Computed values

1. α-cristobalite SiO2(101) surface with 4.9 single silanol groups per nm², loss peak (mostly the O-H stretch of weakly hydrogen-bonded OH bonded to Si; the 3rd highest in wavenumber of 3 such) in the infrared difference spectrum (after less before, reacting groups only, field normal to the surface, 20 cm-1 line width) of the step O-MoOCl3* + H2O → O-MoOCl2(OH)* + HCl (earlier: MoOCl4 binds at O-H and loses Cl as HCl), in-plane cell area of 1.6 nm²: r²SCAN+rVV10 (remark: such values missed their lab check in r2SCAN+rVV10; the product may have lower forms) harmonic frequency 3731 1/cm
2. ferroelectric orthorhombic HfO2, La–H complex (La_Hf–H_i), defect charge -2, C1 point symmetry: DFT (r2SCAN) shortest H–Hf bond length at the defect 2.016 Å, net μ_spin 0 μ_B